First-principles data

## amorphous W62Si38
r²SCAN results
remark: a learned potential made the glass; this method failed its lab check
total thermal conductivity (600 K): 8.45 W/(m K)

## a-SiCNH (atomic ratio Si:C:N:H = 13:43:15:29, ρ = 1.940 g/cm³)
r2SCAN+rVV10 results
remark: a learned potential made the glass; this method failed its lab check; its conductivities tend to be low
Allen-Feldman thermal conductivity at 300 K: 0.823 W/(m K)
thermal diffusivity at 300 K: 0.476 mm²/s

## amorphous tellurium-oxygen (33.3 at.% Te and 66.7 at.% O), Ti at the Te position, mean over sites
HSE results
remark: this method failed its lab check; a learned potential made the glass; the carrier often lies away from the defect
transition level above valence band (+1/0): 0.72 eV
transition level below conduction band (+1/0): 3.20 eV
transition level above valence band (0/-2): 2.64 eV
transition level below conduction band (0/-2): 1.29 eV

## a-Se₀.₆₁As₀.₃₉
r²SCAN results
remark: a learned potential made the glass
static dielectric constant: 11.394

## amorphous Si77La23 oxide
r2SCAN+rVV10 results
remark: a learned potential made the glass
harmonic heat capacity (500 K): 0.697 J/(g K)
harmonic heat capacity (600 K): 0.737 J/(g K)

## amorphous Si oxynitride with 83% N
r2SCAN+rVV10 results
remark: a learned potential made the glass; this method failed its lab check; its conductivities tend to be low
Allen-Feldman thermal conductivity (100 K): 0.480 W/(m K)
Allen-Feldman thermal conductivity (150 K): 0.784 W/(m K)
Allen-Feldman thermal conductivity (200 K): 1.02 W/(m K)
Allen-Feldman thermal conductivity (250 K): 1.20 W/(m K)
Allen-Feldman thermal conductivity (400 K): 1.53 W/(m K)
Allen-Feldman thermal conductivity (500 K): 1.64 W/(m K)

## amorphous zinc gallium indium oxide (Ga/(Zn+Ga+In) = 0.22, In/(Zn+Ga+In) = 0.17)
r2SCAN+rVV10 results
remark: a learned potential made the glass
density: 5.777 g/cm³
Young's modulus: 100.131 GPa
mean coordination of the cations: 4.467
mean bond length: 2.001 Å
formation energy: -1.703 eV/atom

## a-B₀.₆₂Ti₀.₁₇Si₀.₁₅Al₀.₀₆Ox
r²SCAN results
remark: a learned potential made the glass
static dielectric constant: 5.405